- rutile germania (P4_2/mnm, no. 136), Mg interstitial (Mg_{i}), q = +2: hybrid DFT (HSE06) distance between Mg and its 2 nearest O neighbours 1.84 Å, Mg–O bond-stretching force constant (2 nearest O neighbours) 14.4 eV/Å², Mg–O distance (3rd to 6th nearest O atoms) 2.03 Å, k_stretch(Mg–O) for the 3rd–6th nearest O 3.3 eV/Å²